Calculated properties

## gas-phase dissociation ScCl3(OMe2) → ScCl2(OMe2) + Cl
PBE0-D3(BJ)//ωB97X-D3(BJ) results
remark: not checked against measurements
bond dissociation energy D_0: 5.15 eV